First-principles data

PET-OMat-S (machine-learned potential) predicts that CaMgTe<sub>2</sub> (#115) (remark: doubtful: the cell and its end members may not have kept one structure) has an energy of mixing from MgTe and CaTe in the F-43m structure of 22.29 meV/atom.